## V_O–2H complex near the Al2O3/In0.5Ga0.5As(110) interface, a-Al2O3 region, distance d = 0.3 Å from interface 1, Al2O3 on the top In0.5Ga0.5As(110) face
HSE06 results
remark: one site in one model; one charge is only metastable; this method missed its lab check
thermodynamic charge transition level ε(+1/0) referenced to the In0.5Ga0.5As valence band maximum: -0.08 eV